Simulation summary

Compound, Space group, Method, Remark, ΔHf [eV/atom]
orthorhombic Fe3Co4Pt, "Cmmm, no. 65", AM05, doubtful: it includes the strain energy of another functional's geometry, -0.01